Computed values

formula; symmetry; method; bulk modulus [GPa]
Ni2Pt2Fe; R-3m; EAM (force field); 171
CoCuAl3; P3m1; MACE-MPA-0 (machine-learned potential); 135
In2Au2CuAg3; Pmm2; PET-OMat-S (machine-learned potential); 69
AlIn2N3; Cm; PET-OMat-S (machine-learned potential); 139
Cu5Au4Zn3; P321; PET-OMAD-S (machine-learned potential); 150
ScCsBr3; Pm-3m; DFT (PBE); 27
ordered BiBr0.5I2.5; Cm; PBE+D3(BJ); 11
ordered AlAs0.75P0.25; P-43m; PET-OMAD-S+D3(BJ) (machine-learned potential); 77
Zn6Se3TeS2; P2; DFT (PBEsol); 73
Cd2ZnMg3S3Se3; P31m; r2SCAN+D3(BJ)-ATM; 59
CoIrPdNi5Si8; Pm; MACE-MPA-0 (machine-learned potential); 164
Ag4SO; P-43m; BLYP; 48